Calculated properties

We ran r²SCAN on LaNi5P2 in Immm and found that its resistivity times mean free path along worst axis is 20.4 ×10⁻¹⁶ Ω m². When ZnSc6Se5 in C2/m is calculated with r²SCAN, the resistivity times mean free path along worst axis is 24.8 ×10⁻¹⁶ Ω m². When Au5Sn4Sb in R-3m is calculated with r²SCAN, the resistivity times mean free path along worst axis is 10.2 ×10⁻¹⁶ Ω m². When tetragonal intermetallic CaY4Pt5 in P4/mmm is calculated with r²SCAN, the resistivity times mean free path along worst axis is 12.5 ×10⁻¹⁶ Ω m². We ran r²SCAN on tetragonal calcium rhodium gallium arsenide (Ca2Rh4GaAs3) in P-4m2 and found that its resistivity times mean free path along worst axis is 32.5 ×10⁻¹⁶ Ω m². We ran r²SCAN on orthorhombic intermetallic AgAl in Pmmn and found that its resistivity times mean free path along worst axis is 16.8 ×10⁻¹⁶ Ω m². We ran r²SCAN on Sr5Pd3 in I4/mcm and found that its resistivity times mean free path along worst axis is 56.1 ×10⁻¹⁶ Ω m². We ran r²SCAN on orthorhombic yttrium scandium selenide (Y3ScSe4) in Cmmm and found that its resistivity times mean free path along worst axis is 11.6 ×10⁻¹⁶ Ω m². We ran r²SCAN on hexagonal zirconium nickel silicide (ZrNi3Si2) in P6/mmm and found that its resistivity times mean free path along worst axis is 28.8 ×10⁻¹⁶ Ω m² and its spin polarisation of current is -14 %. When YMg14Sn in Amm2 is calculated with r²SCAN, the resistivity times mean free path along worst axis is 25.1 ×10⁻¹⁶ Ω m². When Sr3ScTa2O9 in P-3m1 is calculated with r²SCAN, the resistivity times mean free path along worst axis is 26.6 ×10⁻¹⁶ Ω m². When monoclinic palladium tin selenide (PdSn4Se3) in Pm is calculated with r2SCAN+rVV10, the resistivity times mean free path along worst axis is 480 ×10⁻¹⁶ Ω m². When tetragonal intermetallic CaAg8 in I4/mmm is calculated with r²SCAN, the resistivity times mean free path along worst axis is 12.3 ×10⁻¹⁶ Ω m². When hexagonal intermetallic Zr6VGa2 in P-62m is calculated with r²SCAN, the resistivity times mean free path along worst axis is 23.2 ×10⁻¹⁶ Ω m² and the spin polarisation of current is -6 %. When tetragonal intermetallic Y5Rh2Sn in I4/mcm is calculated with r²SCAN, the resistivity times mean free path along worst axis is 25.7 ×10⁻¹⁶ Ω m². We ran r²SCAN on orthorhombic intermetallic Sr3MgGa in Cmcm and found that its resistivity times mean free path along worst axis is 36.0 ×10⁻¹⁶ Ω m². We ran r²SCAN on orthorhombic intermetallic La2Ni9Al in Cmmm and found that its resistivity times mean free path along worst axis is 17.9 ×10⁻¹⁶ Ω m² and its spin polarisation of current is 21 %. When orthorhombic hafnium cobalt silicide (HfCoSi) in Pnma is calculated with r²SCAN, the resistivity times mean free path along worst axis is 35.7 ×10⁻¹⁶ Ω m² and the spin polarisation of current is -11 %. We ran r²SCAN on rhombohedral intermetallic LaNi2Ir in R3m and found that its resistivity times mean free path along worst axis is 30.1 ×10⁻¹⁶ Ω m². When tetragonal intermetallic Pd6CuIn in P4/mmm is calculated with r²SCAN, the resistivity times mean free path along worst axis is 9.29 ×10⁻¹⁶ Ω m². We ran r²SCAN on orthorhombic intermetallic Hf5Ni2Pt in Ibam and found that its resistivity times mean free path along worst axis is 38.0 ×10⁻¹⁶ Ω m². When Sr2Pt3AlGe4 in P-4m2 is calculated with r²SCAN, the resistivity times mean free path along worst axis is 27.9 ×10⁻¹⁶ Ω m². When orthorhombic vanadium iron silicide (V5Fe5Si6) in Amm2 is calculated with r²SCAN, the resistivity times mean free path along worst axis is 33.8 ×10⁻¹⁶ Ω m² and the spin polarisation of current is -11 %. We ran r2SCAN+rVV10 on monoclinic tantalum telluride (TaTe3) in P2_1/m and found that its resistivity times mean free path along worst axis is 152 ×10⁻¹⁶ Ω m². When W3Cr3B4 in Amm2 is calculated with r²SCAN, the resistivity times mean free path along worst axis is 21.1 ×10⁻¹⁶ Ω m². We ran r²SCAN on orthorhombic nickel silicide (Ni5Si2) in Cccm and found that its resistivity times mean free path along worst axis is 24.6 ×10⁻¹⁶ Ω m². We ran r²SCAN on tetragonal intermetallic ScZr9Al2 in P4/mmm and found that its resistivity times mean free path along worst axis is 27.5 ×10⁻¹⁶ Ω m². When Ba4PdGa in C2/c is calculated with r²SCAN, the resistivity times mean free path along worst axis is 84.5 ×10⁻¹⁶ Ω m² and the spin polarisation of current is 3 %. When rhombohedral intermetallic Ba6PdPt2Ag in R3 is calculated with r²SCAN, the resistivity times mean free path along worst axis is 41.9 ×10⁻¹⁶ Ω m². When tetragonal intermetallic ZrV4Ru5 in P4/mmm is calculated with r²SCAN, the resistivity times mean free path along worst axis is 33.1 ×10⁻¹⁶ Ω m². When tetragonal NiLaGeSi2 in I4mm is calculated with r²SCAN, the resistivity times mean free path along worst axis is 57.4 ×10⁻¹⁶ Ω m². We ran r²SCAN on tetragonal intermetallic Hf2Nb2Pd in I4/mmm and found that its resistivity times mean free path along worst axis is 16.4 ×10⁻¹⁶ Ω m².